Computed values

- cubic AlF₆K₃: r2SCAN ρ_calc 2.75 g/cm3, energy relative to the most stable decomposition products 18 meV atom⁻¹, E_coh 4.56 eV/atom
- CaPt₄Si₂ (P4₂/mnm): r2SCAN shear strain at maximum shear stress 15 %, (001)[100] ideal shear strength 6.4 GPa
- Ba₃Fe₂O₆ (I4/mmm): r2SCAN+U bulk elastic modulus 105 GPa
- Br₅CoK₃ (Pnma): r2SCAN+U+rVV10 E_f -1.55 eV/atom
- Fe5Co6Ge (Immm), (011) surface: r2SCAN specific surface energy 2.51 J/m^2
- Ba2Ru3O10 (C2/m): r2SCAN largest local moment 1.12 Bohr magnetons, magnetization 0.01 T, Fermi-level spin polarization magnitude 4 %
- Ca4Ni2RhC5 (C2/m), (100) surface, no spin: r2SCAN workfunction 2.01 eV
- MoW (Fd3̄m): r2SCAN E_f 0.00 eV/atom
- La₃O₆Sc (R3̄): r2SCAN V/N 16.5 Å³ per atom
- Na₂S₂Zn (Ibam): derived from r2SCAN and from AFQMC on cohesion (with the RPA's size correction) volumetric cohesive energy from auxiliary-field quantum Monte Carlo 0.1496 eV/Å³
- As₂InLiO₇ (C2): r2SCAN V/N 12.7 Å³ per atom
- antifluorite Rb₂Te: r2SCAN+rVV10 modulus of elasticity in shear 5 GPa, Young modulus 14 GPa